Calculated properties

Crystal, Symmetry, System, Method, Remark, Result, observed
Ag₂CaTeSe₄, Imma, -, LDA, -, calculated band gap 0.00 eV, -
purple plague (Al₂Au), Fm3̄m, "Ni dopant on an Al site (Ni_Al), 1 in every 16 substituted", rSCAN, doubtful: it includes the strain energy of another functional's geometry, substitution energy 1.40 eV, -
NbAs₂, C2/m, "W dopant on a Nb site (W_Nb), 1 in every 16 substituted", r²SCAN, -, calculated gap between filled and empty levels 0.000 eV, -
Li₂SeI₆, R3̄, "two-dimensional crystal, 3L", rVV10, -, ionization energy 6.35 eV, -
In3Sn3Se8, R-3m, "Te substituting for Se (next to 1 In and 3 Sn), 1 in 16", LDA, -, density of states within about 0.4 eV of the Fermi level 0.408 states/eV per atom, -
In₂B₂PAs₃ (010), Cm, 7.5 Å slab, LDA, doubtful: it includes the strain energy of another functional's geometry, surface energy 0.41 J/m², -
Al₂NP (010), Cm, 3.5 Å slab, HISS, -, electron affinity 2.79 eV, -
Sr₃GeO (001), Pnma, 7.1 Å slab, GGA-PBEsol, -, ionization energy 2.03 eV, -
InLa₃O₆, Cmc2₁, "S dopant on an O site (S_O) (site 4 of 4), 1 in every 24 substituted", HSE, -, substitution energy 2.36 eV, -
CrP, I41md, "(100) surface, 10.5 Å film", LDA, doubtful: it includes the strain energy of another functional's geometry, surface energy 3.03 J/m², -
ordered Ga₀.₇₅Al₀.₂₅P₀.₈₇₅Sb₀.₁₂₅, P1, "neutral P-site vacancy (V_P) (site 5 of 7), 32-atom simulation cell", HSE, -, calculated widest gap near the Fermi level 0.298 eV; calculated gap between filled and empty levels 0.298 eV; net spin moment of the cell 1 μB; largest spin moment on one atom 0.155 μB, -
CdAg₂SiS₃Te, Cm, -, PET-OMat-S (machine-learned potential), without LO-TO splitting, highest zone-center phonon 472 cm⁻¹, -
SnNi₅Ge, P4/mmm, -, HSE, -, density of states within about 0.4 eV of the Fermi level 0.199 states/eV per atom, -
V3C, Cmcm, "(110) surface, 8.4 Å film", r²SCAN, -, surface energy 3.48 J/m², -
MoW₂Nb₂, Fmm2, -, GGA-PBEsol, without LO-TO splitting, highest zone-center phonon 243 cm⁻¹, -
CdO, I4/m, "neutral O-site vacancy (V_O), 24-atom simulation cell", LDA, -, calculated widest gap near the Fermi level 1.056 eV; calculated gap between filled and empty levels 1.056 eV, undoped CdO (Fm-3m): optical gap 2.3 eV (direct)
AgGeTaO₅, C2/c, "Mg dopant on an Ag site (Mg_Ag), 1 in every 4 substituted", r²SCAN, -, substitution energy -2.60 eV, -
LaIr2Al3, P6/mmm, -, MVS, -, density of states within about 0.4 eV of the Fermi level 0.484 states/eV per atom, -
ordered Mg₀.₃₇₅Zn₀.₆₂₅O, Pm, -, AM05, -, formation energy -1.96 eV per atom, -
RbTiSe2, -, "(001) film, about 8 Å thick (on the ordered crystal's own axes)", HISS, -, calculated band gap 2.19 eV, -
NpPt, Cmcm, "(010) surface, 20.6 Å film", r²SCAN, doubtful: it includes the strain energy of another functional's geometry, surface energy 1.33 J/m², -
Cu₄Ag₃, R3̄m, -, GGA-PBEsol, without LO-TO splitting, highest zone-center phonon 251 cm⁻¹, -
ordered Ge₀.₇₅Si₀.₂₅C (010), Cm, 6.5 Å slab, HSE, doubtful: it includes the strain energy of another functional's geometry, surface energy 1.03 J/m², -
L21 AlCo₂Ta, -, "Nb dopant on an Al site (Nb_Al), 1 in every 8 substituted", PBEsol+DMFT, -, largest lasting moment of a d shell in the paramagnet 0.665 μB; largest instantaneous moment of a d shell 1.743 μB, -